Task: estimate the r2SCAN result for ZnIn₅ (R32, rhombohedral) (+1% isotropic strain within the (0001) plane).
Answer: cell volume per atom 25.0 Å³ per atom

Task: estimate the r2SCAN+SOC result for molybdenum mononitride (P6₃mc, hexagonal) (under 8 GPa).
Answer: average DOS within approximately ±0.2 eV of the Fermi level 0.661 states/eV per atom and ⟨vF⟩ 3.892 10⁵ m/s

Q: What does GFN1-xTB (tight binding) give for PbSi₅C₆ (P3m1, trigonal)?
A: The cell volume per atom is 12.2 Å³ per atom.

Q: What does LDA give for In₂AlSbAs₂ (I4̄m2, tetragonal)?
A: The lowest zone-centre optic mode frequency (negative when imaginary) is 40.32 cm^-1.

Q: What does PBE give for magnesium monoxide (P4₂/mnm, tetragonal)?
A: The calculated VBM–CBM gap is 3.38 eV.
Experimentally, MgO (rocksalt, Fm-3m) has a band gap of 7.77 eV (300 K).

Q: What does SevenNet-0 (machine-learned potential) give for MoCoNiSi₆ (P3m1, trigonal) (remark: without LO-TO splitting)?
A: The maximum zone-center phonon frequency (no LO-TO splitting) is 456 cm^-1.

Q: What does PBE give for W₃Ag (P2/m, monoclinic) (ε_[010] = -2%, uniaxial)?
A: The average DOS within approximately ±0.2 eV of the Fermi level is 0.633 states/eV per atom, the strain energy Es is 2.484 meV per atom and the applied uniaxial stress (σ > 0 for tension) is -2.411 GPa.

Task: estimate the SevenNet-l3i5 (machine-learned potential) result for ordered Si₀.₅Ge₂.₅N₄ (Pm, monoclinic) (+0.5% isotropic strain within the (001) plane).
Answer: strain energy Es 0.577 meV per atom and average in-plane stress (σxx + σyy)/2 (tensile > 0) 1.536 GPa

Task: estimate the SevenNet-l3i5 (machine-learned potential) result for FeCoNi6 (R-3m).
Answer: heat of formation 0.05 eV atom⁻¹

Q: What does r2SCAN+D3(BJ) give for RuO4 (C2/c) (-0.8% uniaxial strain along [001])?
A: The distance from O to its farthest first-shell neighbor is 1.689 Å and the average transverse strain is 0.202 %.

Q: What does r2SCAN give for L12 PtAu₃ (ε_[111] = -0.5%, uniaxial)?
A: The strain energy Es is 0.144 meV per atom and the applied uniaxial stress (σ > 0 for tension) is -0.479 GPa.

Task: estimate the HSE06 result for Y6ScGaN8 (P2/m).
Answer: calculated VBM–CBM gap 1.30 eV

Q: What does optB88-vdW give for In2GaAs2Sb (P-3m1) (-0.8% biaxial strain in the (0001) plane)?
A: The average DOS within approximately ±0.2 eV of the Fermi level is 0.497 states/eV per atom.

Task: estimate the PBE result for CoPdSi2 (P21).
Answer: a 4.640 Å, b 4.663 Å, unit-cell parameter c 4.653 Å, crystallographic density Dx 7.310 g/cm³, average distance from each atom to its closest neighbor 2.400 Å and lattice angle β of the conventional cell 91.85 deg

Q: What does PBE give for YPdIn (F-43m)?
A: The lowest zone-centre optic mode frequency (negative when imaginary) is 108.1 cm^-1.

Q: What does PBE give for ordered Hf₀.₂₅Zr₀.₇₅Si (Pmm2, orthorhombic) (with the lattice vectors of HfTi₃Si₄)?
A: The average DOS within approximately ±0.2 eV of the Fermi level is 0.418 states/eV per atom.